| compound | space group | functional | reflectance (450 nm) [%] | reflectance (550 nm) [%] | reflectance (633 nm) [%] | reflectance (650 nm) [%] |
|---|---|---|---|---|---|---|
| Y3Pt5Cu2 | #127 | r2SCAN meta-GGA | 52 | 57 | 62 | 63 |
| Ba2BiHfO6 | #87 | r2SCAN meta-GGA | 9 | 20 | 16 | 14 |
| Sc2CuAu2ZnAl2 | #115 | r2SCAN meta-GGA | 49 | 52 | 61 | 62 |
| Sc2Mo | P4/nmm | r2SCAN meta-GGA | 48 | 50 | 51 | 52 |
| FeIr4CuGa2 | P4/mmm | r2SCAN meta-GGA | 52 | 53 | 51 | 51 |
| Pd2MnSi | #63 | r2SCAN meta-GGA | 48 | 51 | 53 | 53 |
| ScHfNiIr | F-43m | r2SCAN meta-GGA | 34 | 36 | 44 | 45 |
| CoAl2 | #123 | r2SCAN meta-GGA | 34 | 29 | 30 | 32 |
| V2Co3Ni3 | Pmmm | r2SCAN meta-GGA | 68 | 66 | 69 | 69 |
| Y4AsSe3 | I4/mmm | r2SCAN meta-GGA | 14 | 9 | 54 | 62 |
| LaAu2Ge2 | P4/nmm | r2SCAN meta-GGA | 54 | 55 | 54 | 54 |
| BaAg4Ga2 | #65 | r2SCAN meta-GGA | 59 | 60 | 58 | 58 |
| ScHf2Ru4Al | #166 | r2SCAN meta-GGA | 45 | 45 | 40 | 40 |
| Ba2ZnRuO6 | #225 | r2SCAN meta-GGA | 26 | 24 | 34 | 34 |
| Mg8InGa5 | I-4 | r2SCAN meta-GGA | 82 | 83 | 83 | 83 |
| SrRu4P12 | #204 | r2SCAN meta-GGA | 43 | 38 | 34 | 33 |
| Mg2IrIn | #119 | r2SCAN meta-GGA | 51 | 49 | 46 | 47 |
| Y6Bi3SbTe2 | #12 | r2SCAN+rVV10 | 38 | 37 | 34 | 33 |
| YInSn | #156 | r2SCAN meta-GGA | 56 | 49 | 49 | 49 |
| Ti5Ge2As2 | #64 | r2SCAN meta-GGA | 43 | 42 | 47 | 48 |
| YPt3Zn2 | P63/mmc | r2SCAN meta-GGA | 44 | 49 | 61 | 62 |
| ScMoAl2 | #71 | r2SCAN meta-GGA | 53 | 55 | 55 | 55 |
| Ca2Zn2Ga | #12 | r2SCAN meta-GGA | 51 | 59 | 62 | 61 |
| Dy4Co3Ga16 | #123 | r2SCAN meta-GGA | 57 | 57 | 58 | 58 |
| CaAg3Rh4O12 | Im-3 | r2SCAN meta-GGA | 35 | 32 | 39 | 40 |
| Sr3Pa2ZrN6 | #12 | r2SCAN meta-GGA | 22 | 19 | 17 | 15 |
| dhcp Gd | P63/mmc | r2SCAN meta-GGA | 48 | 51 | 50 | 51 |
| Sc2TiNbN4 | #10 | r2SCAN meta-GGA | 20 | 52 | 71 | 73 |
| CaMg3Pd4 | #123 | r2SCAN meta-GGA | 58 | 62 | 64 | 65 |
| Hf2Ni3Si4 | #64 | r2SCAN meta-GGA | 45 | 47 | 49 | 49 |
| Zr2PtSi2 | C2/m | r2SCAN meta-GGA | 45 | 50 | 51 | 51 |
| InTa3S6 | P63/mcm | r2SCAN meta-GGA | 31 | 28 | 24 | 24 |